First-principles data

Task: estimate the PET-OMat-S (machine-learned potential) result for tetragonal Mg₂PdNi [No. 123].
Answer: formation energy from the elements -0.42 eV/atom

Task: estimate the LDA result for cubic ScMn₅ [No. 216] (remark: not the ground state; doubtful).
Answer: formation energy from the elements 0.04 eV/atom

Task: estimate the rVV10 result for monoclinic C₂ZnN₂S₂ [No. 14].
Answer: formation energy from the elements 0.03 eV/atom

Q: What does r2SCAN+rVV10 give for trigonal LiPd₂Cu₉ [No. 164]?
A: The formation energy from the elements is -0.07 eV/atom.

Q: What does LDA give for tetragonal TiRu₄ [No. 87] (remark: doubtful: it includes the strain energy of another functional's geometry)?
A: The formation energy from the elements is -0.10 eV/atom.

Task: estimate the HSE06 result for monoclinic Hf₂ZrSnSe₆S₂ [No. 5] (remark: doubtful: it includes the strain energy of another functional's geometry).
Answer: formation energy from the elements -1.24 eV/atom

Task: estimate the BLYP result for Mg2PbGeSb4 [I-4].
Answer: formation energy from the elements -0.19 eV/atom

Q: What does r2SCAN give for Sc2InAlN4 [R3m]?
A: The formation energy from the elements is -1.35 eV/atom.

Q: What does MS0 give for cubic Zr₃Te [No. 221]?
A: The formation energy from the elements is -0.43 eV/atom.

Q: What does optB86b-vdW give for rhombohedral Zn₂Mg₂SeTe₃ [No. 160]?
A: The formation energy from the elements is -0.72 eV/atom.

Task: estimate the LDA result for trigonal Pt₄S₂Se₅Te [No. 156] (remark: doubtful: it includes the strain energy of another functional's geometry).
Answer: formation energy from the elements -0.41 eV/atom

Task: estimate the AM05 result for tetragonal ordered RhZn₀.₅Mg₀.₅ [No. 123].
Answer: formation energy from the elements -0.35 eV/atom

Q: What does r2SCAN give for rhombohedral Sr₄P₂HBr [No. 166]?
A: The formation energy from the elements is -1.42 eV/atom.

Q: What does r2SCAN+SOC give for orthorhombic Ba₂Ag₂Al [No. 71]?
A: The formation energy from the elements is -0.25 eV/atom.

Q: What does HSE06 give for orthorhombic Zr₄Pd₄LiAg₃ [No. 44]?
A: The formation energy from the elements is -0.52 eV/atom.

Task: estimate the r2SCAN result for cubic LiTaOsSi [No. 216].
Answer: formation energy from the elements -0.54 eV/atom

Q: What does PBEsol give for tetragonal HfTa₂Al₄ [No. 139]?
A: The formation energy from the elements is -0.30 eV/atom.

Q: What does r2SCAN give for AlB2-type HfB₂?
A: The formation energy from the elements is -1.07 eV/atom.
In the lab, it shows a formation enthalpy of -80 kcal/mol (298 K).

Q: What does MS1 give for LuInOSe2 [P4/nmm]?
A: The formation energy from the elements is -1.75 eV/atom.

Q: What does LDA give for orthorhombic HfZrNi₄Cu₆ [No. 71] (remark: doubtful: it includes the strain energy of another functional's geometry)?
A: The formation energy from the elements is -0.19 eV/atom.

Task: estimate the PBEsol result for tetragonal Au₄In₂Sn₃BiSb₂ [No. 121].
Answer: formation energy from the elements -0.11 eV/atom

Task: estimate the SOGGA11 result for tetragonal Mg₃Sc₄Cu [No. 123].
Answer: formation energy from the elements -0.09 eV/atom

Q: What does AM05+SOC give for hexagonal Ca₂LaSi₆ [No. 191] (remark: doubtful: it includes the strain energy of another functional's geometry)?
A: The formation energy from the elements is -0.47 eV/atom.

Q: What does MS-B86bl give for orthorhombic ZrTiNi₄Si₄ [No. 65]?
A: The formation energy from the elements is -0.71 eV/atom.